First-principles data

orthorhombic AlPS4 (I222, No. 23), biaxially strained by +1.6% in the (001) plane
functional: GLLB-SC
computed VBM–CBM gap: 4.37 eV

BaCaZr2O6 (Amm2)
functional: PBE
computed VBM–CBM gap: 3.33 eV

CdZnGa4O8 (F-43m)
functional: PBE0
computed VBM–CBM gap: 4.44 eV

Ta3Si (Pm-3n), on the lattice of Mo3Si
functional: PBEsol
computed VBM–CBM gap: 0.00 eV
expt.: unstrained Ta3Si (A15, Pm-3n): band gap 0 eV (a metal, no gap)

tetragonal Sr2MnO4 (I4/mmm, No. 139)
functional: r2SCAN
remark: doubtful
computed VBM–CBM gap: 1.09 eV

monoclinic W4SSe6Te (Cm, No. 8), biaxially strained by -1.5% in the (100) plane
functional: r2SCAN
computed VBM–CBM gap: 1.06 eV

Au2BiAlO4 (P-3m1)
functional: PBEsol
remark: doubtful: the gap is so narrow that the bands may be crossed or inverted
computed VBM–CBM gap: 0.11 eV

HfTi3O8 (Cmmm), +1.5% uniaxial strain along [010]
functional: GW (G0W0 from PBE)
computed VBM–CBM gap: 3.38 eV